## Zr diffusion along the Σ13 (320)[001] symmetric tilt grain boundary in fcc Cu
RPBE results
remark: the same calculation in r2SCAN missed its lab check
energy barrier for migration along [001] of the pair formed by Zr on a Cu site and a Cu vacancy: 1.30 eV
energy barrier for migration along [2-30] of the pair formed by Zr on a Cu site and a Cu vacancy: 1.85 eV
energy barrier for Zr interstitial or interstitialcy migration along [001]: 1.63 eV